Compound, System, Method, Remark, Initial-state O 1s binding-energy shift (relative to its element's mean in the defect-free film) [eV], Initial-state O 1s binding-energy shift (relative to the same atom without the defect) [eV]
low-density amorphous InGaZnO4 (4.75 g/cm³), "O atom (bonded to 1 In, 1 Ga and 1 Zn; 3.60 Å from the defect) at an O vacancy holding one H (charge +1; as H on metal; the missing O was bonded to 2 In and 1 Zn; nearest metals In at 2.1 Å, Zn at 2.5 Å, In at 2.6 Å, Zn at 2.9 Å and Zn at 3.7 Å)", r2SCAN, "not checked against measurements; a learned potential made the glass; without the cell's charged background, about 0.2 eV higher per unit of positive charge; with the core hole its sign may differ", 0.19, 0.04